Simulation summary

non-crystalline In-Zn oxide of metal composition In:Zn = 1:3, Zn atom (bonded to 4 O; 2.42 Å from the defect) at interstitial H (charge +1; as a hydroxyl; nearest metals Zn at 2.3 Å, Zn at 2.4 Å, Zn at 2.4 Å, Zn at 2.6 Å and Zn at 2.6 Å); HSE06 on r2SCAN geometries (remark: such values missed their lab check; a learned potential made the glass; the sign means little, as η is near 1); ⁶⁷Zn quadrupole coupling constant (C_Q): 15.6 MHz
amorphous 5:1:3 indium-gallium-zinc oxide, Zn atom (bonded to 4 O; 3.47 Å from the defect) at an O vacancy (charge +2; the missing O was bonded to 1 Ga and 2 Zn; nearest metals Zn at 2.4 Å, Zn at 2.5 Å, Ga at 2.7 Å, In at 2.9 Å and Ga at 3.4 Å); LAK on r2SCAN geometries (remark: such values missed their lab check; a learned potential made the glass); ⁶⁷Zn quadrupole coupling constant (C_Q): 33.3 MHz
gas-phase reaction GeH2Cl2 → GeHCl2 + H; r2SCAN-D4//PBE0-D3(BJ); ΔH$_{diss}$(298 K) of the bond: 322.2 kJ/mol
polar orthorhombic (Pca21) ZrO2 with Sc on 6.25% of the cation sites and F on 3.12% of the anion sites, stress-free, one quasi-random Zr30Sc2O62F2 cell; DFT-HSE06; ⟨ε^S⟩, static relative permittivity: 24.0; static relative permittivity ε$_{r}$ along the long axis a at constant strain: 20.5; b-axis static k value at fixed strain: 25.5; low-frequency dielectric constant along [001], the polar axis, at constant strain: 25.9